Simulation summary

## RbSmP4O12 [C2/c]
r2SCAN results
O 2p orbital occupancy per atom: 5.0
occupied O 2p band center relative to the valence band maximum: -2.79 eV

## orthorhombic HfBa$_2$SeS$_3$ [Immm]
r2SCAN+rVV10 results
Ba 5p orbital occupancy per atom: 6.0
occupied Ba 5p band center relative to the valence band maximum: -12.37 eV
Hf 5d orbital occupancy per atom: 2.8
Se 4p orbital occupancy per atom: 4.9
occupied Se 4p band center relative to the valence band maximum: -2.30 eV
S 3p orbital occupancy per atom: 5.1

## rhombohedral InAu$_2$PtBa$_6$ [R3]
r2SCAN results
In 5s orbital occupancy per atom: 1.8
centroid of the occupied In 5s PDOS (E$_F$ = 0): -5.03 eV
In 5p orbital occupancy per atom: 3.0
centroid of the occupied In 5p PDOS (E$_F$ = 0): -0.79 eV

## cubic C$_{14}$H$_{24}$Cl$_{12}$MnN$_8$Nb$_6$ [Fm$\bar{3}$m]
r2SCAN+rVV10 results
Mn 3d orbital occupancy per atom: 5.2
occupied Mn 3d band center relative to the valence band maximum: -1.72 eV
Nb 4d orbital occupancy per atom: 3.7
occupied Nb 4d band center relative to the valence band maximum: -3.26 eV
C 2p orbital occupancy per atom: 2.8
occupied C 2p band center relative to the valence band maximum: -5.99 eV

## IrAuIn4 [P4/mmm]
r2SCAN results
Ir 5d orbital occupancy per atom: 8.2
centroid of the occupied Ir 5d PDOS (E$_F$ = 0): -2.40 eV
Au 5d orbital occupancy per atom: 9.5
centroid of the occupied Au 5d PDOS (E$_F$ = 0): -5.33 eV
In 5s orbital occupancy per atom: 1.1
centroid of the occupied In 5s PDOS (E$_F$ = 0): -5.85 eV

## cubic ZnCuPtNb [F$\bar{4}$3m]
r2SCAN results
Nb 4d orbital occupancy per atom: 4.6
centroid of the occupied Nb 4d PDOS (E$_F$ = 0): -2.70 eV
Pt 5d orbital occupancy per atom: 8.9
centroid of the occupied Pt 5d PDOS (E$_F$ = 0): -4.11 eV
Cu 3d orbital occupancy per atom: 9.7
centroid of the occupied Cu 3d PDOS (E$_F$ = 0): -2.99 eV

## rhombohedral In$_2$RhRuLa$_6$ [R$\bar{3}$]
r2SCAN results
Rh 4d orbital occupancy per atom: 8.3
centroid of the occupied Rh 4d PDOS (E$_F$ = 0): -3.33 eV
In 5s orbital occupancy per atom: 1.3
centroid of the occupied In 5s PDOS (E$_F$ = 0): -5.01 eV
In 5p orbital occupancy per atom: 2.4
centroid of the occupied In 5p PDOS (E$_F$ = 0): -0.93 eV

## cubic SnPdMgSc [F$\bar{4}$3m]
r2SCAN results
Sn 5p orbital occupancy per atom: 3.6
centroid of the occupied Sn 5p PDOS (E$_F$ = 0): -3.16 eV

## CsMnI2Cl [P4/mmm]
r2SCAN+U+rVV10 results
Cs 5p orbital occupancy per atom: 6.0
occupied Cs 5p band center relative to the valence band maximum: -7.07 eV
Mn 3d orbital occupancy per atom: 5.2
occupied Mn 3d band center relative to the valence band maximum: -3.58 eV
I 5p orbital occupancy per atom: 5.6
occupied I 5p band center relative to the valence band maximum: -1.21 eV

## monoclinic Ga$_5$Pd$_2$Mg$_4$ [P2/m]
r2SCAN results
Pd 4d orbital occupancy per atom: 9.5
centroid of the occupied Pd 4d PDOS (E$_F$ = 0): -3.44 eV
Ga 4s orbital occupancy per atom: 1.3
centroid of the occupied Ga 4s PDOS (E$_F$ = 0): -6.14 eV
Ga 4p orbital occupancy per atom: 2.5
centroid of the occupied Ga 4p PDOS (E$_F$ = 0): -3.38 eV

## monoclinic Ga$_4$Eu$_3$Ge$_6$ [C2/m]
r2SCAN results
Eu 5d orbital occupancy per atom: 1.6
centroid of the occupied Eu 5d PDOS (E$_F$ = 0): -3.93 eV
Eu 4f orbital occupancy per atom: 6.9
centroid of the occupied Eu 4f PDOS (E$_F$ = 0): -0.42 eV
Ga 4s orbital occupancy per atom: 1.0
centroid of the occupied Ga 4s PDOS (E$_F$ = 0): -7.15 eV

## monoclinic U$_2$Tl$_3$NaS$_6$ [C2/m]
r2SCAN+rVV10 results
S 3p orbital occupancy per atom: 4.5
centroid of the occupied S 3p PDOS (E$_F$ = 0): -3.22 eV